- individual Ta adatom on Cu(111) at +1.5% (tensile) in-plane biaxial strain: r2SCAN+rVV10 minimum adatom–Cu distance at the TS of the lowest-barrier hop 2.43 angstrom, vertical distance above the clean surface's outermost atom at the saddle of the minimum-barrier hop 1.83 angstrom, Bader partial charge at the lowest-barrier hop's transition state 0.63 e, magnitude of the adatom's Hirshfeld magnetic moment (spin only) at the easiest hop's transition state 2.08 μB